With PET-OMat-S (machine-learned potential), we obtain for Cu1 Hf1 Ti1 (space group No. 107) (+3% uniaxial strain along [100]) a lowest ω_opt(Γ) (< 0 if imaginary) of 131.5 1/cm.
With DFT (PBEsol), we obtain for Cl1 H1 O1 Rb2 (space group No. 11) a lowest ω_opt(Γ) (< 0 if imaginary) of 39.28 1/cm, an average electronic part of the relative permittivity of 2.490 and a long-wavelength index of refraction (isotropic average) of 1.578.